Computed values

When a bilayer of MoSSe (S-Mo-Se from the bottom) on MoSSe (Se-Mo-S from the bottom) in AbA AbA stacking (at -2% biaxial strain, sites lettered from the bottom, anions in capitals) is calculated with rev-vdW-DF2 (remark: not checked against measurements; sensitive to the choice of valence shells), the energy relative to AbA BcB stacking is 72.91 meV per unit cell and the interlayer spacing d (between the facing atomic planes) is 3.618 angstrom.